Computed values

| Compound | Case | Functional | Remark | Enthalpy change of the reaction at 298 K [eV] |
|---|---|---|---|---|
| reaction MoO2(acac)2(g) + 1/2 N2O(g) → Mo(s) + 7/2 CH3CHO(g) + 3 CO(g) + 1/2 N2(g) | acac: acetylacetonate | ωB97M(2) with measured sublimation enthalpies | the same calculation in ωB97M-V missed its lab check | 3.11 |